- Bi6WO12 (space group R-3): HLE17 electron effective mass 1.05 m_0
- ZrSe2I2 (space group C2/m): r2SCAN+D3(BJ)-ATM electron effective mass 1.07 m_0
- Zn8Se3Te5 (space group P3m1): MGGAC electron effective mass 0.20 m_0
- BeZn2SeTeS (space group Cm): SOGGA11 electron effective mass 0.18 m_0
- Li3BiS4 (space group I-42m): HSE06 hybrid DFT electron effective mass 0.76 m_0
- MgCu2O4 (space group Pmna): r2SCAN meta-GGA electron effective mass 1.22 m_0
- Te3SeO12 (space group P2): GGA-PBEsol electron effective mass 0.41 m_0
- Sc5AlN6 (space group P2/m): HSE06 hybrid DFT electron effective mass 0.28 m_0